| formula | space group | system | theory | remark | result | observed |
|---|---|---|---|---|---|---|
| Cd3HgTe4 | Pmm2 | - | AM05 | doubtful: it includes the strain energy of another functional's geometry | formation energy -0.35 eV/atom | - |
| Sc5Bi4Te | Immm | - | PET-MAD-S 1.6 (machine-learned potential) | - | formation energy -0.97 eV/atom | - |
| Ag5Cu3 | Amm2 | -1.6% uniaxial strain along [010] | DFT (r2SCAN) | - | lattice parameter a 2.860 Å; unit-cell parameter b 5.680 Å; unit-cell parameter c 14.88 Å; density ρ 10.03 g/cm3; mean nearest-neighbor separation 2.634 Å; d_min(Ag–first shell) 2.634 Å | - |
| VHf2Pt2S10 | P-3m1 | - | r2SCAN+rVV10 | - | maximum local spin moment 1.308 μ_B | - |
| CuCoAl2 | P4/mmm | - | SevenNet-l3i5 (machine-learned potential) | - | polycrystalline shear modulus in the Voigt-Reuss-Hill approximation 40.44 GPa; E_Hill 112.3 GPa; elastic stiffness constant C11 254.7 GPa; elastic stiffness constant C12 100.8 GPa; elastic stiffness constant C13 146.6 GPa; elastic stiffness constant C33 218.6 GPa | - |
| MnTaMoIr | P4/nmm | - | DFT (r2SCAN) | doubtful | net magnetization 0.77 Bohr magnetons per atom | - |
| Rh2NiAl4 | R-3m | - | hybrid DFT (HSE06) | - | elastic stiffness constant C33 264.4 GPa; elastic stiffness constant C44 81.17 GPa; VRH Poisson's ratio 0.280; polycrystalline longitudinal sound velocity 6.697 km/s; vt (polycrystal) 3.702 km/s; Debye temperature ΘD from the average sound velocity 508.7 K | - |
| C4H20B4Cl2N2O6 | P-1 | uniaxial [010] strain of +2.4% | DD-RSH-CAM | - | calculated min. direct gap 8.340 eV | - |
| InMnRh2 | P4/mmm | - | WC | - | calculated bandgap energy 0.00 eV | - |
| Cu2Se | Cmcm | - | hybrid DFT (HSE06) | doubtful | calculated bandgap energy 0.45 eV | Cu2Se (phase not stated): band gap = 1.2 eV |
| Pt2Al | Pmma | +1.5% biaxial strain in the (001) plane | TASK | - | near-Fermi-level density of states (DOS, window half-width ≈ 0.4 eV) 0.228 states/eV per atom | - |
| KInF3 | R3 | - | PET-MAD-S 1.6+D3(BJ) (machine-learned potential) | without LO-TO splitting | top zone-centre optical mode 469 cm⁻¹ | - |
| V9Ir | C2/m | - | PBEsol+DMFT | - | largest screened d-shell local moment in the paramagnetic phase 0.257 μ_B; largest instantaneous d-electron local moment 1.891 μ_B; quasiparticle mass enhancement 1/Z 1.276 | - |
| CO2 | Cc | - | SevenNet-l3i5 (machine-learned potential) | - | formation energy -0.80 eV/atom | - |
| AlB2N2As | Fmm2 | - | r2SCAN+rVV10 | - | formation energy -0.64 eV/atom | - |
| Sc8Ge4TeSe3 | R-3m | - | AM05 | - | calculated bandgap energy 0.00 eV | - |
| Ti5Mo4Ir | P4/mmm | - | hybrid DFT (HSE06) | - | formation energy -0.22 eV/atom | - |
| Mg2Al2Se3Te2 | P-3m1 | - | rev-vdW-DF2 | - | volume per atom 26.2 A^3/atom | - |
| Au8Li | I4/mmm | - | r2SCAN+rVV10 | - | formation energy -0.15 eV/atom | - |
| Nb3Cu | Cmmm | lattice parameters set to V3Cu values | DFT (r2SCAN) | - | bulk modulus 426 GPa | - |
| SiGe | P4_322 | - | RPA@r2SCAN | - | formation energy 0.00 eV/atom | - |
| Gd2AgZn | P4/mmm | +2% biaxial strain in the (001) plane | DFT-PBEsol | - | lattice parameter a 3.657 Å; unit-cell parameter c 6.912 Å; density ρ 8.761 g/cm3; mean nearest-neighbor separation 3.096 Å; d_min(Zn–first shell) 3.082 Å; first-shell Zn bond distance (max.) 3.082 Å | - |
| WGeO4 | Pnna | -1% (001) biaxial strain | DFT (r2SCAN) | - | volume per atom 13.0 A^3/atom | - |
| MnAu2Sn | Fm-3m | uniaxial [111] strain of +1.5% | DFT (LDA) | - | volume per atom 17.5 A^3/atom | - |
| InAl2As3 | Imm2 | - | DFT (r2SCAN) | - | effective mass of electrons 0.10 m0 | - |
| cubic perovskite KTaO3 | - | - | hybrid DFT (HSE06) | doubtful | orientationally averaged effective hole mass (harmonic average) 1.430 m0 | - |
| W2CoPtNi2 | P4mm | - | DFT-PBEsol | - | density ρ 15.88 g/cm3; mean nearest-neighbor separation 2.602 Å; lattice parameter a 2.656 Å; unit-cell parameter c 10.95 Å; average distance from the W site to its 12 nearest neighbors 2.628 Å | - |
| USi3 | Pm-3m | biaxially strained by +1.5% in the (001) plane, cell otherwise fixed | DFT (r2SCAN) | - | calculated bandgap energy 0.00 eV | unstrained USi3 (cubic, Pm-3m): band gap = 0 eV (metallic, no gap) |
| CsIF6 | R-3m | - | DFT-PBEsol | doubtful | orientationally averaged effective hole mass (harmonic average) 5.246 m0 | - |
| TiPdNiGa | F-43m | - | AM05 | - | calculated bandgap energy 0.00 eV | - |
| Ag3LaGa2O6 | C2/m | uniaxial [100] strain of +1% | r2SCANh+SOC | - | calculated min. direct gap 2.115 eV | - |
| Ti7Mo6 | R-3m | - | SevenNet-l3i5 (machine-learned potential) | - | formation energy -0.06 eV/atom | - |